First-principles data

Within PW6B95-D3(BJ)//ωB97X-D3(BJ), the gas-phase formation of GaH2F and SiH3F from GaHF2 and SiH4 via ligand exchange (remark: not checked against measurements) is found to have an activation enthalpy at 298 K (from separated reactants, singlet path) of 16.8 kJ/mol.